{"compound": "zinc-blende GaAs", "space_group": "F-43m", "system": "interstitial Ta, charge +2, spin 3/2, about Td symmetry, nucleus: As with 4 Ga at 2.48 to 2.54 Å and 1 Ta at 2.84 Å, 2.84 Å from the atom with the most spin, mean of 6 alike", "method": "PBEsol on HSE06 geometries", "arsenic-75 quadrupolar coupling constant CQ [MHz]": -26.1, "spin density integrated over the atom's Voronoi cell [electrons]": 0.114}